With r2SCAN+rVV10, we obtain for a surface Cl atom (bonded to Al of the adsorbate; 2.7 Å above the adsorbate-free surface's top heavy atom) beside reacted AlHMe2 (split into CH4AlCl (with Cl from the slab, on Cl) and CH3 (on Si)) on Si(100)-(2×1):Cl with Cl–Si–Si–Cl dimers (coverage 0.85 per nm²) (remark: other products may be lower) a Cl–Al bond length to the adsorbate of 2.12 Å.